Calculated properties

According to LDA (SIESTA, on a learned potential's structure, basis: double-ζ polarised, mesh ang: 28, reach ang: 12, transmission mesh ang: 130), a Σ5 CSL boundary in Mo with a (210) boundary plane has a resistance-area product of 0.803 fΩ m². At the DFT-r2SCAN level, phosphorus incorporated in the film on the silicon site surrounded by 7 titanium and 2 silicon atoms (site 7) in sample 17 of silicon contacted with amorphous Ti0.50Si0.50 shows a V_doped − V_undoped of 1.04 Å³, an energy change remaining after removal of the dopant of 6e-05 eV and a magnitude of the residual volume change ΔV_res after dopant removal of 0.21 Å³. At the DFT-r2SCAN level, the F-doped Rh Σ5(210) GB (interstitial site 1) shows a grain boundary segregation energy per defect of -1.56 eV, a volume expansion per unit boundary area of 0.798 Å and a resistance-area product of 0.488 fΩ m². At the DFT-HSE06 level, Se migration along the Si³⁺–O–Si⁴⁺ bridge at the Si(110)/SiO2 interface (model B, across site 26, ∠Si–O–Si = 138°) shows a migration barrier height ΔE_m of 0 eV. According to kinetic Monte Carlo on r²SCAN (VASP), O-covered Ni(111) prepared by dosing 106 L of O2 at 400 K has an oxygen coverage θ_O of 0.43 ML. At the HSE06 (CP2K, on relaxed structures, arrangements: 3) level, F hopping along Si⁰-Si²⁺-O at a Si(001)/SiO2 interface, model A (entry 22: Si-Si 2.38 Å, Si-O-Si 139°) shows an E_form vs. the atom in crystalline Si of -1.19 eV. At the the mean of r²SCAN and BEEF-vdW level, O on Ni–Co–Ni(111) under +2% strain shows an E_ad of O at 1/4 ML coverage of -2.23 eV, a work-function change Δφ at 1/4 monolayer of 0.96 eV and a surface–subsurface layer swap energy with adsorbed O of -0.054 eV atom⁻¹. At the r²SCAN (our DFT code, on a learned potential's structure) level, a Σ17(410) grain boundary in Cu with C in hole 1 and C for its roomy atom and O for its tight atom shows a resistance-area product of 1.327 fΩ m². At the r²SCAN (our DFT code, on VASP's structure, k points: 4) level, B for Si in plane 4 (site 1, with 4 Si as neighbours) at a contact of amorphous Ti0.50Si0.50 on Si, sample 23 shows a segregation energy E_seg from the bulk of -0.51 eV and a ΔΦ_Bn of 0.600 eV. According to CCSD(T) (Psi4, basis: cc-pV(T+d)Z), the insertion reaction of SiH2 with the H3C–SiH3 σ bond has an insertion barrier ΔE‡ of 55.66 kJ mol⁻¹. At the DFT-r2SCAN level, a Σ5(310) grain boundary in Co with P in hole 2 and N for its roomy atom shows a volume expansion per unit boundary area of 1.13 Å and a resistance-area product of 1.390 fΩ m². At the DFT-r2SCAN level, the Ru(31-40) GB with O_i at site 1 shows a grain boundary segregation energy per defect of -1.96 eV and a volume expansion per unit boundary area of 0.434 Å. According to DFT-r2SCAN, antimony incorporated in the film on the silicon site surrounded by 2 titanium and 4 silicon atoms (site 1) in sample 6 of silicon contacted with amorphous Ti0.50Si0.50 has a V_doped − V_undoped of 9.65 Å³, an energy change remaining after removal of the dopant of 0.00099 eV and a magnitude of the residual volume change ΔV_res after dopant removal of 0.089 Å³. At the a tunnelling model on HSE06 with spin–orbit coupling level, As for Si in plane 2 (site 7, with 2 Ti and 4 Si as neighbours) at a contact of amorphous Ti0.50Si0.50 on Si, wide sample 1 shows a base-10 logarithm of the contact resistivity in Ω·cm² of -9.34. According to DFT-r2SCAN, a Σ3(111) grain boundary in Mo with O for its roomy atom, in a 2-fold cell has a grain boundary segregation energy per defect of -2.13 eV, a grain-boundary energy γ_GB of 1.07 J/m², a volume expansion per unit boundary area of 0.488 Å and a resistance-area product of 0.865 fΩ m². At the LDA (SIESTA, on a learned potential's structure, single-ζ) level, a Σ3 (110) twist grain boundary in Cu with C at interstitial site 2 shows a resistance-area product of 0.502 fΩ m². According to HSE06 (our DFT code, unrelaxed), Sb for Ge in the film (site 6, with 5 Ti, 1 Ge and 1 Si as neighbours) at a contact of amorphous Ti0.50(Si,Ge)0.50 on Si0.5Ge0.5, wide sample 4 has a segregation energy E_seg from the bulk of -1.26 eV and a ΔΦ_Bn of -0.009 eV. At the the mean of r²SCAN and BEEF-vdW level, oxygen adsorbed on a single atomic layer of rhodium on iridium (111) subjected to -2.5% strain shows an E_ad of O at 1/4 ML coverage of -1.93 eV, a surface-normal vibrational wavenumber of O at 1/4 ML of 501 cm⁻¹ and a surface–subsurface layer swap energy with adsorbed O of 0.15 eV atom⁻¹. According to RPA (VASP, free layers: 2, layers: 4), atomic oxygen on the Re–Re–Al(111) surface has an E_ad of O at 1/4 ML coverage of -3.70 eV. At the r²SCAN (our DFT code, on a learned potential's structure, mesh ang: 45) level, a Σ9(114) boundary in copper with oxygen segregated to interstitial site 1 shows a grain boundary segregation energy per defect of -0.79 eV and a grain-boundary energy γ_GB of 0.26 J/m². At the CCSD(T) at the basis limit level, the insertion reaction of Al(SiH3) with the H3Si–SiH2F σ bond shows an insertion barrier ΔE‡ of 18.77 kJ mol⁻¹ and an overall reaction energy of -121.49 kJ mol⁻¹. At the DFT-r2SCAN level, the O-doped Rh Σ5(210) GB (interstitial site 1) shows a grain boundary segregation energy per defect of -1.47 eV, a grain-boundary energy γ_GB of 0.0200 J/m², a volume expansion per unit boundary area of 0.955 Å and a resistance-area product of 0.768 fΩ m². At the LDA (SIESTA, on a learned potential's structure, basis: double-ζ polarised, mesh ang: 28, reach ang: 12, transmission mesh ang: 130) level, a Σ3(112) grain boundary in Ir with P at interstitial site 1 shows a resistance-area product of 0.598 fΩ m². According to HSE06 (VASP, unrelaxed, k points: 2, spin orbit: False), the In-for-Ge substitution at plane 4, site 3 (2 Ge + 2 Si coordination) in a-Ti0.50(Si,Ge)0.50-on-Si0.5Ge0.5 contact sample 10 has a segregation energy E_seg from the bulk of -0.48 eV and a ΔΦ_Bn of 0.682 eV.